Simulation summary

When an In atom (bonded to 6 O at 2.09 to 2.25 Å) in a-In–Ga–Zn–O with cation ratio In:Ga:Zn = 2:3:1 (non-defective cell, melt-quench realization 2) is calculated with DFT-r2SCAN (remark: such values missed their lab check, which had only other elements; a learned potential made the glass), the C_Q(¹¹⁵In) is 202 MHz and the η (EFG) is 0.84. We ran DFT-r2SCAN on substitutional Ni on the Si site at the 30° Shockley partial dislocation in cubic Si (#227) (Burgers vector 1/6⟨112⟩, line along ⟨110⟩, glide plane (111), core structure: glide set, with its core atoms paired along the line, one defect per 15.4 Å of line) (remark: not checked against measurements) and found that its Fermi level above the bulk VBM at which the defect at the core changes between charge states 0 and -1 is 0.40 eV, its charge transition level ε(+1/0) in the bulk, relative to the VBM is 0.09 eV and its charge transition level ε(0/-1) in the bulk, relative to the VBM is 0.42 eV. When O2 adsorbed on Al-terminated γ-TiAl(110) is calculated with optB88-vdW//rev-vdW-DF2 (remark: the same calculation in rev-vdW-DF2 missed its lab check; a stray imaginary mode, so a lower structure may lie near; some starts fell apart, so it may be short-lived), the chemisorption or physisorption energy (negative if bound) is -2.17 eV and the E_f (vs. H2O(g), H2(g)) is 2.60 eV. We ran DFT-r2SCAN on a Ga atom (bonded to 4 O; 2.38 Å from the defect) at interstitial H (charge +1; as a hydroxyl; nearest metals Zn at 2.2 Å, Zn at 2.4 Å, Ga at 2.4 Å, Zn at 2.5 Å and Zn at 2.5 Å) in amorphous In-Ga-Zn oxide (In:Ga:Zn = 1:3:2) (remark: not checked against measurements; a learned potential made the glass; without the cell's charged background, about 0.2 eV higher per unit of positive charge; with the core hole its sign may differ) and found that its initial-state Ga 1s core-level binding energy shift relative to the Ga average in the defect-free film is -0.07 eV and its initial-state chemical shift of the Ga 1s XPS binding energy from the same atom's defect-free value is -0.10 eV. We ran ωB97M(2)//PBE0-D3(BJ) on the gas-phase reaction Nb(NMe2)5 + HF → NbF(NMe2)4 + HNMe2 (remark: not checked against measurements; the reactants first form a complex; the barrier from the reactants' complex may be much higher) and found that its enthalpy of activation, ΔH‡, at T = 298 K for a single step, with separated reactants as the zero of enthalpy is -43.1 kJ mol⁻¹. We ran r2SCAN+rVV10 on the reaction GeH3* + H* → GeH2* + H2(g) (elimination from an adsorbed fragment; the group's H leaves with the other site's H) at the two atoms of one dimer (Ge-GeH3 and Ge-H) on H/Si(001)-(2×1), H-covered everywhere but the reaction site (slab model with a 2.36 nm² lateral cell) (remark: not checked against measurements; the path's product lies well above the lowest) and found that its ΔE_rxn (separated products) is 2.22 eV, its ΔE_rxn (adsorbed products, before desorption) is 2.16 eV and its desorption energy of the gaseous product is 0.07 eV. We ran rev-vdW-DF2 on the CHCN–NiSi(010) adsorption system (nickel/silicon surface termination, Miller indices in the b < a < c setting) and found that its minimum adsorbate–surface C–Si distance is 1.92 angstrom, its minimum adsorbate–surface C–Ni distance is 2.16 angstrom, its minimum adsorbate–surface N–Si distance is 1.79 angstrom, its length of the C–H bond in the adsorbed state is 1.09 angstrom, its C–C bond length in the adsorbate is 1.35 angstrom and its length of the C–N bond in the adsorbed state is 1.20 angstrom. We ran DFT-PBEsol on an I substitutional on C in 4H-SiC (polytype 4H, h site of the C sublattice, defect charge +3) (remark: from a small supercell, whose images affect the defect strongly) and found that its I–Si distance to the 3 nearest Si neighbors is 2.39 angstrom, its longitudinal force constant Φ_L(I–Si) for the 3 Si atoms nearest to I is 11.0 eV/Å², its d(I–Si) for the 4th nearest Si atom is 2.41 angstrom and its I–Si stretching force constant for the 4th nearest Si atom is 9.7 eV/Å². We ran rev-vdW-DF2//r2SCAN+rVV10 on the reaction [C5H7O2]* + Ru(tmm)(CO)3 → [C5H7O2]Ru(tmm)(CO)2* + CO (Ru(tmm)(CO)3 = tricarbonyl(trimethylenemethane)ruthenium) at a full inhibitor layer of acetylacetone (enol) (bound by Hacac + OH* → C5H7O2* + H2O; 2.8 per nm²) on wurtzite CoO(0001) with 5.7 bridging OH per nm² (a model of cobalt's native oxide) (1.40 nm² cell) (remark: not checked against measurements; from a constrained structure, not a true saddle; other bonds change too; this method nearly closes the oxide's gap) and found that its transition-state energy referenced to the reactants at infinite separation is 4.20 eV and its E_a from the adsorbed state is 4.71 eV. We ran DFT-r2SCAN on Sc-alloyed layered hexagonal GaN (buckling fixed at zero) with an overall Sc cation fraction of 50% and layer-by-layer dopant filling of contiguous basal planes (supercell of Ga24Sc24N48, σ_ij = 0 for all components) and found that its a-axis lattice constant is 3.587 angstrom and its unit-cell edge c is 4.370 angstrom. When NF2 bound to hydroxylated α-Al2O3(0001), areal density of bridging OH 15.3/nm² (adsorbed without dissociation, 0.73/nm²) is calculated with r2SCAN+rVV10, the nearest nonbonded approach of adsorbate N to surface O is 2.79 angstrom and the largest change in F–N bond distance upon adsorption is 0.008 angstrom. We ran r2SCAN+rVV10 on non-polar orthorhombic (Pbcn) Hf0.5Zr0.5O2 with Lu on 6.25% of the cation sites and Ta on 6.25% of the cation sites (stress-free, one quasi-random Hf14Zr14Lu2Ta2O64 cell) and found that its average effective coordination number of Ta is 5.7, its average length of bonds to Ta is 1.986 angstrom, its average effective coordination number of O is 2.9 and its average length of bonds to O is 2.083 angstrom. When the aqueous cleavage of the Ge-Si bond of GeH2(SiH3)-SiH3 (a cluster model of SiGe) by HF with H3O⁺ (3 further explicit waters, etchant at 1 mol/L, its parts already together, direct path with no adduct) is calculated with ωB97M-V/C-PCM//B3LYP-D4 (remark: this method missed its lab check; the change with temperature is unreliable; ωB97M-V's barriers for Ge and SiGe are far above those from measured etch rates), the per-bond log10 TST rate (rate in s⁻¹) for 1 M preassociated etchant at T = 80 °C is -28.1. When the reaction Mo(PhEt)2(g) + 8 N2H4(g) → Mo(s) + 16 HCN(g) + 18 H2(g) (PhEt: ethylbenzene) is calculated with optB88-vdW//rev-vdW-DF2 (remark: this method missed its lab check, putting depositions too far uphill), the E_elec(products) − E_elec(reactants) is 18.22 eV, the ΔG at 200 °C with each gas at 1 bar is -3.75 eV, the ΔG at 300 °C with each gas at 1 bar is -7.29 eV and the ΔG at 400 °C with each gas at 1 bar is -10.87 eV. We ran DFT-PBEsol on tetragonal (P42/nmc) Hf0.5Zr0.5O2 with Ce on 18.8% of the cation sites (stress-free, one quasi-random Hf13Zr13Ce6O64 cell) (remark: not checked against measurements; the tetragonal cell is distorted, and is tetragonal only on average) and found that its tr(ε_∞)/3 is 5.88. We ran DD-PBE0 on r2SCAN geometries on interstitial Sr in a-SiN:H with 20 at.% H (Fermi level at the middle of the band gap) (remark: not checked against measurements; the glass is a bond-switching model; no lower charge was tried; the guest binds to a flaw of the glass in some cells) and found that its ground-state charge state is 0.00 e. When polar orthorhombic (Pca21) ZrO2 with La on 3.12% of the cation sites and Nb on 3.12% of the cation sites (stress-free, one quasi-random Zr30LaNbO64 cell) is calculated with DFT (LDA) (remark: not checked against measurements), the Hill average of the bulk modulus, K_H is 217 GPa and the isotropic aggregate shear modulus, (G_V + G_R)/2 is 106 GPa. When orthorhombic TiOsGe (#46) (after r2SCAN structural relaxation, unit cell with c < a < b) is calculated with PBEsol + Boltzmann transport with a constant mean free path (remark: the same calculation in r2SCAN missed its lab check; the mean Hall coefficient's sign depends on the scattering that is assumed; so anisotropic that a polycrystal's value can lie far from the mean), the low-field Hall coefficient R_0 for H ∥ a at T = 295 K is -1.41 ×10⁻¹⁰ m³/C, the ordinary low-field Hall coefficient R_H for B ∥ b at 295 K (negative for electrons) is 9.89 ×10⁻¹⁰ m³/C, the ordinary Hall resistivity per unit field ρ_H/B at 295 K for weak B along c (negative for electron-like conduction) is -8.46 ×10⁻¹⁰ m³/C and the directionally averaged low-field Hall coefficient R_0 at T = 295 K is 0.008 ×10⁻¹⁰ m³/C. We ran r2SCAN+rVV10 on rearranged, initially bare β-Si3N4(0001) with 4.0 N/nm² each replaced by 3 Cl (periodic surface cell, 1.50 nm² in area) (remark: a rebuilt layer, which a real surface needn't reach; from a provisional projection) and found that its ICOHP(Cl-Si), mean for added Cl bonded to 1 Si is -7.85 eV and its ICOBI-derived mean bond order of Cl–Si bonds formed by added Cl having 1 Si in the first coordination shell is 0.89. When a free-standing (011) film of 8 cation layers cut from polar orthorhombic (Pca21) ZrO2 (polar axis c, with 2 × (O replaced by 2 F) on each face per 38 Å² cell) is calculated with PBEsol on r2SCAN+rVV10 geometries (remark: not checked against measurements; includes the effect of the field from its faces' net charge; it may have no barrier to the lower form; rough, as the bare film leaves this phase; only metastable), the substitution energy per O replaced with 2 F, relative to the clean slab, with HF as reactant and H2O as by-product (negative if exothermic) is -1.741 eV. When a free-standing 0.62 nm thick (111) film of Cu (Fm-3m) (3 atomic layers, with 9 O atoms/nm² adsorbed in an ordered layer on the top face) is calculated with PBEsol on rescaled r2SCAN geometries (remark: functionals differ widely on its moments), the highest atom-resolved magnetic moment is 0.00 Bohr magnetons. When V on W's site in amorphous WN (mean over sites) is calculated with DFT-r2SCAN (remark: a learned potential made the glass), the Q_B(V) is 1.45 e, the Bader atomic volume of V is 9.3 Å^3, the magnetic moment per V atom is 0.2 Bohr magnetons and the minimum interatomic distance to V is 1.96 angstrom. We ran ωB97X-D3(BJ) on the gas-phase oxidative addition RhCl(CO)2 + CH4 → RhH(CH3)Cl(CO)2 and found that its Hirshfeld atomic charge on rhodium in reactant 1 is 0.27 e, its reacting C-H bond distance in reactant 2 is 1.10 angstrom, its Mayer bond order in reactant 2 of the C–H bond involved in the reaction is 1.00 and its Hirshfeld partial charge on the C atom of the second reactant is -0.17 e. When (111) cleavage with Ru replacing Pt atoms at the fracture plane in cubic Pt (#225) (3.72 Ru atoms/nm² (1 per 4 primitive surface cells), charge-neutral supercell, cleaved between atomic layers 2.27 Å apart) is calculated with PBEsol on rescaled r2SCAN geometries (remark: not checked against measurements), the energy per unit cross-sectional area to cleave into two relaxed surfaces is 4.03 J/m^2. We ran DLPNO-CCSD(T)/CBS//B3LYP-D4 plus ωB97M-V/SMD solvation on the aqueous cleavage of the Si-O bond of Si(CH3)3-OSi(OH)3 (a cluster model of a silylated oxide or low-k film) by HF (3 further explicit waters, etchant at 1 mol/L, associative path) (remark: this method missed its lab check) and found that its Δ‡G at 25 °C (greatest increase from the reactants or any preceding local minimum) is 126.6 kJ mol⁻¹ and its base-10 logarithm of the per-bond Eyring rate in s⁻¹ at 25 °C and an etchant concentration of 1 mol L⁻¹ is -9.4. We ran DD-PBE0 on H interstitial in 5:1:6 (In:Ga:Zn) amorphous In-Ga-Zn oxide (site-averaged, E_F at the CBM, relative to ½H2) (remark: a learned potential made the glass; not checked against measurements; some of its traps are shallow in r2SCAN, and may ionise in a larger cell) and found that its E^f (q = -1) is 0.36 eV. When interstitial H at the coincidence interface of Si-terminated CoSi2(111) with bcc Ta(110) (solute coverage 1 atom per 1.22 nm², 5:8 coincidence cell, 24.7° rotation, Ta strained 0.5% and -1.5%) is calculated with DFT-r2SCAN (remark: not checked against measurements; an idealized interface, with no sites tried inside the Ta), the interstitial segregation energy from bulk CoSi2 at the lowest-energy segregation site (negative if exothermic) is -1.28 eV. When a C substitutional on O adjacent to a C substitutional on O in monoclinic Ga2O3 (spin-1/2 center with net charge -1 and nearly C_2h symmetry, on one oxygen site with 3 Ga neighbors at 1.87 Å on average and another with 3 at 1.87 Å on average) is calculated with PBEsol on HSE06 geometries, the spin population summed over all C atoms is 0.53 electrons, the spin population summed over all Ga atoms is 0.27 electrons and the spin population summed over all O atoms is 0.20 electrons. When the aqueous cleavage of the B-N bond of B(OH)2-NHBH2 (a cluster model of boron nitride) by F⁻ (extra explicit waters: 3, etchant: 1 M, mechanism: associative) is calculated with ωB97M-V/SMD//B3LYP-D4 (remark: this method missed its lab check; the change with temperature is unreliable), the Δ‡G at 80 °C (greatest increase from the reactants or any preceding local minimum) is 125.3 kJ mol⁻¹ and the base-10 logarithm of the per-bond Eyring rate in s⁻¹ at 80 °C and an etchant concentration of 1 mol L⁻¹ is -5.7. We ran RPBE//rev-vdW-DF2 on the reaction Al(dmap)I* → Al(dmap)* + I* on Al/Ni-terminated NiAl(110) (dmap: 1-dimethylamino-2-propoxide) and found that its activation barrier relative to the adsorbed reactant is 0.45 eV. We ran r2SCAN+rVV10 on atomic O adsorbed on TiN(111), with a full layer of O in the places of the next N (θ = 1.08 nm⁻²) (remark: not checked against measurements; an idealized termination; a bond of the surface opens) and found that its E_slab+ads − E_slab − E_ads,free is -5.40 eV and its adsorption energy relative to ½ O2 is -2.56 eV. We ran scalar-relativistic r2SCAN on a two-atom system of uncharged Cr and Sb in free space (lowest-energy state found, μ > 0 for Sb(δ+) polarity) and found that its permanent dipole moment (PDM) at R = 1.3 Å is -1.20 D, its permanent dipole moment (PDM) at R = 1.4 Å is -0.29 D, its permanent dipole moment (PDM) at R = 1.5 Å is -0.84 D, its permanent dipole moment (PDM) at R = 1.6 Å is -1.23 D, its permanent dipole moment (PDM) at R = 1.8 Å is -2.62 D and its permanent dipole moment (PDM) at R = 2 Å is -3.25 D.